r2SCAN0 gives Li2EuGeS4 [I-42m] (on the r2SCAN structure) a theoretical least direct gap of 3.22 eV.

Measurements on Na2ZnGe2S6 (Cc) find a band gap of 3.25 eV. r2SCAN+D4 predicts that Na2ZnGe2S6 [Cc] has a theoretical band gap of 2.75 eV.